Calculated properties

* ZrErSbO₅ (C2/m, #12): r2SCAN+rVV10 density 7.13 g cm⁻³, energy above the lowest-energy combination of other phases 56 meV per atom
* ZnNi₅Mn₂Ba₂Ge₂As₂ (I4/mmm, #139): r²SCAN volume per atom 18.6 Å³ per atom
* cubic Laves phase Os₂Ce: r²SCAN compression modulus 221 GPa
* Be₂MgH₆ (C2/c, #15): r²SCAN shear modulus G 26 GPa, modulus of elasticity in tension 62 GPa
* PdMn₃C (Pm-3m, #221): r²SCAN magnetic moment 0.00 Bohr magnetons per atom
* GaSc₃O₄ (P2₁/c, #14): r²SCAN magnetic moment 0.00 Bohr magnetons per atom
* Ti2RuO (P63/mmc): r²SCAN volume per atom 12.3 Å³ per atom
* Fe₄YCaSi₄ (P4/mmm, #123): GGA-PBEsol shear modulus G 71 GPa, modulus of elasticity in tension 180 GPa